Formula  Symmetry  Case  Method  Mean strain normal to the load axis [%]
wurtzite AlAs  P63mc  uniaxial strain ∥ [0001]: +2%  DFT (PBEsol)  -0.388